r²SCAN with independent particles and G0W0's gap, at 589 nm run on rock-salt NaCl [Fm-3m], on the r2SCAN structure finished: refraction index = 1.52, linear birefringence = 0.000; vs measured: refractive index 1.544 (rocksalt, white light)